Calculated properties

| Crystal | Space group | Case | Functional | Remark | Result |
|---|---|---|---|---|---|
| TlOBr | R$\bar{3}$m | - | r²SCAN+rVV10 | - | mean atomic volume 20.4 Å³/atom |
| Na-Mg-Bi compound NaMgBi | P$\bar{6}$2m | - | r2SCAN | - | formation energy -0.46 eV atom⁻¹ |
| NaBi$_3$O$_4$Br$_2$ | Amm2 | - | r2SCAN | - | formation energy -1.43 eV atom⁻¹ |
| KSb$_2$(PO$_4$)(SO$_4$)$_2$ | P$\bar{1}$ | - | r2SCAN | - | static dielectric constant κ 14.3 |
| CsTlThCl6 | F-43m | - | r²SCAN+rVV10 | - | density 4.56 g/cc; energy above the convex hull of competing phases 56 meV per atom; energy of cohesion 4.16 eV atom⁻¹ |
| NbBS | P$\bar{3}$m1 | - | anisotropic Eliashberg theory in PBEsol | - | T$_c$ obtained by solving the anisotropic Eliashberg equations 0.4 K |
| vanadium arsenide (VAs) | P6$_3$/mmc | - | r²SCAN+rVV10 | - | formation energy -0.67 eV atom⁻¹ |
| ReO$_2$F$_2$ | P4/mmm | - | r²SCAN+rVV10 | the magnetic order is undecided | total magnetic moment per atom 0.14 Bohr magnetons per atom |
| potassium copper arsenide (K$_5$CuAs$_2$) | P6$_3$/mmc | - | r²SCAN+rVV10 with independent particles and HSE06's gap | - | electronic contribution to the relative permittivity at the independent-particle level 5.81; difference in optical absorption threshold between polarizations 0.04 eV; photovoltaic efficiency limit for an absorber thickness of 500 nm 18.4 %; linear absorption coefficient at a wavelength of 589 nm 7.83 per μm |
| ZrCuSiAs | P4/nmm | - | r2SCAN | - | room-temperature resistivity 17.8 μΩ·cm |
| barium strontium cadmium antimonide (BaSr$_2$Cd$_3$Sb$_4$) | I$\bar{4}$2d | - | r²SCAN+rVV10 | - | total magnetic moment per atom 0.00 Bohr magnetons per atom |
| thallium indium chloride (TlInCl$_2$) | R$\bar{3}$m | - | DD-RSH-CAM with spin-orbit coupling | - | theoretical energy gap 2.77 eV |
| hafnium niobium boride (HfNbB$_4$) | P6/mmm | - | r2SCAN | - | density 9.13 g/cc; energy above the convex hull of competing phases -2 meV per atom; energy of cohesion 7.17 eV atom⁻¹; DOS(E$_F$) 0.22 per eV per atom |
| Na2Sn2O3 | P1 | - | r²SCAN, of the electrons alone, at long wavelengths | - | refractive index 2.199; birefringence δ 0.305 |
| gallium tin germanide (GaSn$_8$Ge) | P1 | - | r2SCAN | - | density 5.57 g/cc; energy above the convex hull of competing phases 28 meV per atom; energy of cohesion 3.25 eV atom⁻¹; DOS(E$_F$) 0.27 per eV per atom |
| Ga$_2$BAs$_3$O$_{12}$ | C2 | gap: G0W0 | the Bethe-Salpeter equation (on r²SCAN's bands, from G0W0's gap) | - | theoretical lowest dipole-allowed excitonic transition energy (using the G_0W_0 gap) 6.73 eV |